First-principles data

Task: estimate the HSE06 result for tin substituting for hafnium next to niobium substituting for hafnium (SnHf–NbHf) in monoclinic hafnium(IV) oxide in P2$_1$/c, no. 14 (charge 0, spin 1/2, about C1 symmetry, nucleus: Hf with 7 O at 2.03 to 2.25 Å, 3.28 Å from the atom with the most spin) (remark: hardly checked against measurements for such a metal; the isotropic part lacks core polarization).
Answer: Hf-177 isotropic HFCC 6.77 MHz and ¹⁷⁷Hf anisotropic hyperfine parameter b (A∥ = a + 2b) 0.31 MHz